According to the study of a defect (r2SCAN+rVV10, against HSE06's band edges), a Mg interstitial (Mgᵢ) in Ba₇Bi₄O [C2/m, #12] has a defect's formation energy in mid-gap, under the growth that favours it of 0.34 eV and an interstitial's formation energy in mid-gap, from its element of -0.32 eV.
According to evGW0 from r2SCAN, ditin trioxide [R3̄, #148] has a least direct gap by evGW0 of 4.43 eV.